Computed values

gas-phase DEA pathway of PO2(OH) with PO2⁻ as the ionic fragment and OH as the neutral fragment by r2SCAN-D4//ωB97X-D3(BJ) (remark: not checked against measurements) → thermodynamic threshold energy at 0 K 1.23 eV
e + HfCl(OH) → OH + HfCl+ + 2e (dissociative ionization, gas phase) by r2SCAN-D4//ωB97X-D3(BJ) (remark: not checked against measurements; the spin-orbit correction may lower a closed shell slightly too much) → thermodynamic threshold energy at 0 K 12.61 eV
the gas-phase dissociative electron attachment e⁻ + Pt(MeCp)Me3 → PtMe3 + MeCp⁻ by ωB97M-V//ωB97X-D3(BJ) (remark: not checked against measurements) → thermodynamic threshold energy at 0 K 1.66 eV
reaction W(OH)(g) + e⁻ → W(g) + OH⁺(g) + 2e⁻ by PBE0-D3(BJ)//ωB97X-D3(BJ) (remark: not checked against measurements; includes a large, rough spin-orbit shift; a ground state's spin is unsure) → thermodynamic threshold energy at 0 K 17.03 eV
the gas-phase dissociative ionization e⁻ + n-C3F7OCF=CF2 → CF2CFOCF2CF2 + CF3⁺ + 2 e⁻, parent molecule: perfluoro(propyl vinyl ether) by r2SCAN-D4//ωB97X-D3(BJ) → thermodynamic threshold energy at 0 K 12.71 eV
the gas-phase dissociative ionization e⁻ + ZnH(OiPr) → Zn(OiPr) + H⁺ + 2 e⁻ by PBE0-D3(BJ)//ωB97X-D3(BJ) (remark: not checked against measurements) → thermodynamic threshold energy at 0 K 16.92 eV
S⁻ production from gas-phase SF by electron attachment with F atom loss by B2GP-PLYP-D3(BJ)//ωB97X-D3(BJ) (remark: not checked against measurements) → thermodynamic threshold energy at 0 K 1.53 eV
the gas-phase ion-pair formation e⁻ + BMe2Br → BMeBr⁺ + CH3⁻ + e⁻ by r2SCAN-D4//ωB97X-D3(BJ) (remark: not checked against measurements) → thermodynamic threshold energy at 0 K 10.98 eV
gas-phase dissociative ionization e⁻ + GeCl3(NEtMe) → GeCl3 + NEtMe⁺ (rearranged) + 2 e⁻ by ωB97M-V//ωB97X-D3(BJ) (remark: not checked against measurements) → thermodynamic threshold energy at 0 K 8.22 eV
the gas-phase dissociative electron attachment e⁻ + PHCl2 → PCl2 + H⁻ by PBE0-D3(BJ)//ωB97X-D3(BJ) (remark: not checked against measurements) → thermodynamic threshold energy at 0 K 2.32 eV
dissociative (e,2e) reaction of gas-phase NbO2Cl leading to neutral NbO2 and the Cl⁺ ion by B2GP-PLYP-D3(BJ)//ωB97X-D3(BJ) (remark: not checked against measurements) → thermodynamic threshold energy at 0 K 17.57 eV
dissociative electron capture by gaseous SiOFBr to give SiOBr + F⁻ by CCSD(T)//ωB97X-D3(BJ) (remark: not checked against measurements) → thermodynamic threshold energy at 0 K 2.75 eV
the gas-phase dissociative electron attachment e⁻ + SeOBr2 → SeBr2⁻ + O by r2SCAN-D4//ωB97X-D3(BJ) (remark: not checked against measurements) → thermodynamic threshold energy at 0 K 1.19 eV
gas-phase dissociative ionization e⁻ + SiMeBr → SiBr⁺ + CH3 + 2 e⁻ by CCSD(T)//ωB97X-D3(BJ) (remark: not checked against measurements) → thermodynamic threshold energy at 0 K 10.33 eV
the gas-phase dissociative ionization e⁻ + YEtCl2 → YEtCl⁺ (rearranged) + Cl + 2 e⁻ by B2GP-PLYP-D3(BJ)//ωB97X-D3(BJ) (remark: not checked against measurements) → thermodynamic threshold energy at 0 K 11.27 eV
gas-phase DEA pathway of ZnCl2(NH3) with ZnCl2⁻ as the ionic fragment and NH3 as the neutral fragment by CCSD(T)//ωB97X-D3(BJ) (remark: not checked against measurements) → thermodynamic threshold energy at 0 K -0.15 eV